* PrTl₂ (Cmmm, No. 65), (041) face: DFT-r2SCAN WF 3.50 eV
* Cu4AuAl (C2/m), (001) surface: DFT-r2SCAN WF 4.46 eV
* Sc₃CuAl₃Si₂ (P6̄2m, No. 189), (202̄1) face: DFT-r2SCAN WF 4.16 eV
* NbPd₂ (Immm, No. 71), (013) face: DFT-r2SCAN WF 4.55 eV
* YCoGa₂ (Cmmm, No. 65), (100) face: r2SCAN+rVV10 WF 4.28 eV
* La4Bi2O (I4/mmm), (001) surface: DFT-r2SCAN WF 2.10 eV
* Nb5Ir (Cmmm), (131) surface: DFT-r2SCAN WF 4.44 eV
* TbScTe (P4/nmm, No. 129), (111) face: r2SCAN+rVV10 WF 3.08 eV